Calculated properties

crystal; space group; system; theory; remark; result
RhF3* on Rh(111); -; -; rev-vdW-DF2; some starts fell apart, so it may be short-lived; "zero-point energy change on adsorption 0.03 eV; net Bader charge on the adsorbate -0.75 e; work function change on adsorption (one adsorbate per 1.01 nm²) 1.14 eV; highest harmonic wavenumber of the adsorbate 586 cm-1"
dissociation of adsorbed PF into adsorbed F and P on Al/Co-terminated CoAl(110); -; -; RPBE//rev-vdW-DF2; the saddle is mainly another motion than the bond's breaking; activation barrier from the adsorbed reactant 0.17 eV
S at the (11-21)[1-100] symmetric tilt grain boundary in hcp Ru; -; most stable site, one solute atom per 0.84 nm²; r2SCAN meta-GGA; -; "shortest S-Ru distance from the solute 2.37 Å; Bader charge of the S solute -0.58 e; Voronoi volume of the S solute 13.2 Å³"
amorphous In-Ga-O with In:Ga = 1:1; -; "In atom (neighbours O at 2.09, 2.14, 2.14, 2.19 and 2.28 Å; nearest metal In at 3.03 Å; 3.03 Å from the defect) at interstitial H (charge +1; as a hydroxyl; nearest metals In at 2.6 Å, In at 2.7 Å, In at 2.7 Å, In at 3.0 Å and Ga at 3.0 Å)"; r2SCAN meta-GGA; "not checked against measurements; a learned potential made the glass; includes a lasting rearrangement of the glass; without the cell's charged background, about 0.2 eV higher per unit of positive charge; with the core hole its sign may differ"; "initial-state In 1s binding-energy shift (relative to its element's mean in the defect-free film) 0.76 eV; initial-state In 1s binding-energy shift (relative to the same atom without the defect) 0.24 eV"
Y-substituted wurtzite Al0.83Sc0.17N (4.17% cation-site substitution); -; zero pressure, one Al38Sc8Y2N48 SQS; r2SCAN+rVV10; -; "effective coordination number of Al 4.0; mean bond length of Al 1.903 Å; effective coordination number of Y 4.0; mean bond length of Y 2.187 Å; effective coordination number of Sc 3.9; mean bond length of Sc 2.067 Å"
the gas-phase dissociative ionization e⁻ + Al(allyl)Me2 → Al(allyl)Me + CH3⁺ + 2 e⁻; -; -; B2GP-PLYP-D3(BJ)//ωB97X-D3(BJ); not checked against measurements; thermochemical threshold energy at 0 K 13.14 eV
Lu-doped tetragonal (P42/nmc) Hf0.5Zr0.5O2 with Lu on 18.8% of cation sites and compensating vacancies on 4.69% of O sites; -; zero pressure, one Hf13Zr13Lu6O61 SQS; r2SCAN+rVV10; nearer to cubic than to tetragonal; "mean Born effective charge of Lu 3.90 e; mean Born effective charge of Hf 5.20 e; mean Born effective charge of Zr 5.33 e; mean Born effective charge of O -2.63 e"
amorphous InGaZnO_x (In/Ga/Zn molar ratio 2/1/1); -; O atom (bonded to 2 In, 1 Ga and 1 Zn at 1.89 to 2.28 Å), non-defective cell, melt-quench realization 2; LAK on r2SCAN geometries; "such values missed their lab check; a learned potential made the glass"; quadrupole coupling C_Q of ¹⁷O -1.89 MHz
BaAg2Sn2; I4/mmm; r2SCAN structure; r2SCAN + Boltzmann transport with a constant mean free path; "this method missed its lab check; the bands' parts of the mean Hall coefficient nearly cancel, so unequal scattering could change even its sign"; "apparent carrier density from the size of the mean Hall coefficient at 295 K 14.3 ×10²² cm⁻³; Hall mobility at 295 K per nm of mean free path 0.262 cm²/(V s)"
alpha-quartz silica; -; complex of a fluorine interstitial defect and a hydrogen interstitial defect, charge -1, spin 1/2, about C1 symmetry, nucleus: O with 2 Si at 1.60 to 1.62 Å, 2.57 Å from the atom with the most spin, the higher in isotropic coupling's size of 2 such; DD-PBE0 on HSE06 geometries; this charge is never the stable one; "isotropic ¹⁷O hyperfine coupling a -6.45 MHz; axial ¹⁷O hyperfine coupling b (A∥ = a + 2b) -2.48 MHz; quadrupole coupling eQVzz/h of ¹⁷O -5.34 MHz; net spin on the atom (in its Voronoi cell) 0.012 electrons"
ZnO; P63mc; basal 90° Shockley partial, Burgers vector 1/3⟨1-100⟩, line along ⟨11-20⟩, glide plane (0001), core structure: glide set, unreconstructed, dipole array with cores 15 Å apart; HSE06 on r2SCAN geometries; "not checked against measurements; the cell has little or no gap, so it may not be converged; an electronic state is unsure"; line energy (core, elastic and stacking fault parts, mean of the O and Zn cores) 0.825 eV/Å
Mo(PF3)4 on tetragonal MoSi2(112) with Si termination; -; -; rev-vdW-DF2; "this method missed its lab check; the surface itself rearranges"; formation energy (against Mo(s), HF(g), PH3(g) and H2(g)) -8.62 eV
cuprite cuprous oxide; -; germanium on the copper site; r2SCAN with HSE06 band edges; "spin-orbit coupling matters here, and is left out; the carriers probably lie mostly on the host's atoms"; "transition level above valence band (+1/-1) 1.35 eV; transition level below conduction band (+1/-1) 0.68 eV"
gaseous V(NMe2)2; -; name: bis(dimethylamido)vanadium; binary-encounter-Bethe (BEB) theory on Hartree-Fock orbitals with an ωB97M-V threshold; "not checked against measurements; Hartree-Fock's electronic state may differ from DFT's"; "total electron-impact ionization cross section at 8 eV 0.247 Å²; total electron-impact ionization cross section at 10 eV 0.849 Å²; total electron-impact ionization cross section at 12 eV 1.72 Å²; total electron-impact ionization cross section at 15 eV 3.47 Å²; total electron-impact ionization cross section at 20 eV 7.46 Å²; total electron-impact ionization cross section at 30 eV 13.4 Å²"
diamond (carbon); -; substitutional bismuth atom, q = +1, defect density 1×10²⁰ cm⁻³, without phonon-carrier scattering; r2SCAN + T-matrix and Boltzmann transport; this method missed its lab check on dopants that give free carriers; "mean phonon-defect scattering rate (4 THz) 98 ns⁻¹; mean phonon-defect scattering rate (6 THz) 330 ns⁻¹; mean phonon-defect scattering rate (8 THz) 80 ns⁻¹; mean phonon-defect scattering rate (12 THz) 64 ns⁻¹; mean phonon-defect scattering rate (16 THz) 110 ns⁻¹; mean phonon-defect scattering rate (24 THz) 120 ns⁻¹"
Pt_2/β-Si3N4(0001) (bare surface); -; best structure from the search, no reaction with the substrate; DFT (PBEsol); "the same calculation in r2SCAN+rVV10 missed its lab check; the program warned about an electronic state; a cluster changed between flat and heaped in this method; the surface is metastable, as it has a lower form"; binding energy per atom against free atoms (positive if bound) 6.18 eV
YAl3N4; Cm; ruthenium interstitial defect, atomically ordered alloy; r2SCAN with HSE06 band edges; "a lower state may be missing; less sure for a partly filled d or f shell; the host's gap may be too narrow; the guest may have taken a host atom's site"; "transition level above valence band (+2/0) 2.33 eV; transition level below conduction band (+2/0) 1.38 eV"
H-transfer step from adsorbed CH3CH(CH3)NC(CH3)NC(CH3)CH3 to the Cu(111) surface, CH3CH(CH3)NC(CH3)NC(CH3)CH3* → CH3CH(CH3)NC(CH3)NC(CH2)CH3* + H*; -; -; rev-vdW-DF2; this method missed its lab check; "activation barrier from the adsorbed reactant 0.62 eV; energy of the transition state relative to the gas-phase reactant -0.40 eV"
(110) face of molybdenum with one fluorine atom incorporated substitutionally in its first atomic layer; -; F does not stay on-site when relaxed; rev-vdW-DF2; metastable, as the impurity lies lower away from the site; "height of F above the clean surface's top atoms 1.32 Å; displacement of F from the lattice site 2.00 Å; distance from F to the nearest Mo 2.12 Å; Bader charge of F -0.71 e; largest displacement of a host atom 0.10 Å"
cobalt monosilicide; P213; random substitution of cobalt by silicon, Co-site fraction 6%, overall site fraction 3.1/100; DFT (PBEsol); -; "typical distance from Co to the nearest Co 2.68 Å; typical distance from Co to the nearest Si 2.29 Å; typical distance from Si to the nearest Si 2.60 Å"
otherwise Cl-covered Si(001)-2×1; -; reaction CH3* + H* → CH4(g) (recombinative desorption) at the two atoms of one dimer (Si-CH3 and Si-H), 2.36 nm² cell; HSE06-D3(BJ)//r2SCAN+rVV10 with a ωB97M-V cluster correction; "r2SCAN+rVV10 missed its lab check on barriers; the reference surface relaxed to a lower form"; "activation barrier 3.09 eV; reverse barrier (from the adsorbed products) 1.11 eV"
missing O atom with N added, near the boundary of amorphous SiO2 on amorphous InGaZnO4 (model 2); -; at a depth of 6.6 Å in amorphous InGaZnO4 from interface 1; r2SCAN meta-GGA; "one site in one model; shallow levels aren't counted; includes a wider rearrangement of the stack"; "stable charge with the Fermi level at the VBM of amorphous InGaZnO4 4 e; stable charge with the Fermi level at the CBM of amorphous InGaZnO4 -1 e"
gas-phase electron-impact dissociative ionization e + LaCl3(C2H4) → LaCl2(C2H4)⁺ + Cl + 2e; -; -; B2GP-PLYP-D3(BJ)//ωB97X-D3(BJ); not checked against measurements; thermochemical threshold energy at 0 K 10.94 eV
reaction AlF* → Al* + F* on the Al/Rh-terminated RhAl(110) surface; -; -; harmonic transition-state theory on optB88-vdW//rev-vdW-DF2; the same calculation in rev-vdW-DF2 missed its lab check on barriers; "log10 of the forward rate constant in s⁻¹ (200 °C) -3.3; log10 of the forward rate constant in s⁻¹ (300 °C) -0.5; log10 of the forward rate constant in s⁻¹ (400 °C) 1.4; log10 of the backward rate constant in s⁻¹ (300 °C, per site at unit coverages) 11.1; log10 of the reaction probability per collision from the gas (300 °C) 0.0"
polar orthorhombic (Pca21) ZrO2 with Sc on 6.25% of the cation sites and Nb on 6.25% of the cation sites; -; stress-free, one quasi-random Zr28Sc2Nb2O64 cell, lowest unconstrained path found for polarization reversal in 32 formula units; r2SCAN meta-GGA; "not checked against measurements; its saddle is one of uniform reversal"; switching barrier 36.8 meV per formula unit
monoclinic ZrO2; P21/c; C on O's site next to a vacancy of O, charge +1, spin 1/2, on the O site with 4 Zr at a mean 2.21 Å and the O site with 3 Zr at a mean 2.09 Å, about C1 symmetry, nucleus: O with 3 Zr at 2.03 to 2.19 Å, 3.05 Å from the atom with the most spin; r2SCAN on HSE06 geometries; "this charge is never the stable one; in a test radical the isotropic part was over 25% off the all-electron value"; "isotropic ¹⁷O hyperfine coupling a -5.92 MHz; axial ¹⁷O hyperfine coupling b (A∥ = a + 2b) -4.24 MHz"
regular Si-Si bond plus added oxygen in the near-interface region of SiO2-covered Si(001) (model 3); -; 1.6 Å deep in Si, measured from interface 1; r2SCAN meta-GGA; "one site in one model; not checked against measurements"; "passivation reaction energy (negative if exothermic) exchanging atoms with O2 molecules (Fermi level at mid-gap of Si) -4.38 eV; passivation reaction energy (negative if exothermic) from H2O, releasing H2 (Fermi level at mid-gap of Si) -1.90 eV"
5-layer stack of GaS in AbbA BccB AbbA BccB AbbA stacking; -; stacking listed bottom to top, anions in uppercase; HSE06 on r2SCAN+rVV10 geometries; not checked against measurements; "conduction band minimum relative to the vacuum above (at M) -3.700 eV; share of the conduction band minimum on layer 1 from the bottom 2 %; share of the conduction band minimum on layer 2 from the bottom 27 %; share of the conduction band minimum on layer 3 from the bottom 42 %; share of the conduction band minimum on layer 4 from the bottom 27 %; share of the conduction band minimum on layer 5 from the bottom 2 %"
non-crystalline Ga2O3; -; "O atom (bonded to 3 Ga; 3.78 Å from the defect) at an O vacancy holding one H (charge -1; as H on metal; the missing O was bonded to 3 Ga; nearest metals Ga at 1.3 Å, Ga at 1.6 Å, Ga at 2.6 Å, Ga at 3.5 Å and Ga at 3.5 Å)"; HSE06 on r2SCAN geometries; "such values missed their lab check; a learned potential made the glass; metals trap two of the electrons, and in HSE06 such forms are almost never as stable as charge +1"; quadrupole coupling C_Q of ¹⁷O 5.13 MHz
osmium; P63/mmc; self-supporting film (orientation (0001), thickness 3.02 nm), 14 ML, T = 300 K, I ∥ [11-20], atomic-sphere projection; r2SCAN meta-GGA; -; share of the ballistic conductance carried by surface states (over 75% of their weight within 5 Å of the surface) 13 %
beryllium–barium neutral-atom pair in isolation; -; putative electronic ground state; scalar-relativistic r2SCAN; -; "highest occupied orbital energy (0.125 Å apart) -1.67 eV; highest occupied orbital energy (0.15 Å apart) -2.56 eV; highest occupied orbital energy (0.2 Å apart) -1.21 eV; highest occupied orbital energy (0.25 Å apart) -1.45 eV; highest occupied orbital energy (0.3 Å apart) -2.65 eV; highest occupied orbital energy (0.35 Å apart) -2.42 eV"
the gas-phase dissociation W(NtBu)2(NMe2)2⁺ → W(NtBu)2(NMe2)⁺ + NMe2; -; -; ωB97M-V//ωB97X-D3(BJ); not checked against measurements; dissociation energy at 0 K 3.13 eV